Computed values

bare ruthenium(0001) versus amorphous Al2O3, OH coverage 7.2 nm⁻², initial uptake of bis(ethylcyclopentadienyl)ruthenium after the inhibitor butanal (100 Pa; a layer with a one-molecule gap in each cell wherever it stays), precursor pressure at the surface 10 Pa; transition-state theory on optB88-vdW//r2SCAN+rVV10 (no better than guessing on published processes) (remark: r2SCAN+rVV10 missed its lab check on sticking probabilities; first steps on ideal surfaces, not a film's selectivity; one patch of a glass that a learned potential made; the limits are for a further step that takes 1 s or no time; the slab has a lower form; this approach missed its lab check on selectivity; uptake on Al2O3 is rough; uptake on Ru(0001) may be too high); lower estimate of log10 of the relative uptake rate, Ru(0001) vs. Al2O3, at T = 150 °C 0.0; upper end of the range of log10(rate on Ru(0001) / rate on Al2O3) for uptake at 150 °C 14.1